Computed values

- (213)-oriented CuInNi<sub>2</sub> surface (space group I4/mmm, #139), no spin: r²SCAN work function Φ 4.53 eV
- LaPdSb (space group P63/mmc), (10-13) surface: r²SCAN work function Φ 2.73 eV
- (041)-oriented BMoNb surface (space group Cmcm, #63): r²SCAN work function Φ 4.85 eV
- (10-10)-oriented La<sub>2</sub>P<sub>3</sub>Pd<sub>6</sub> surface (space group P-62m, #189): GGA-PBEsol work function Φ 3.35 eV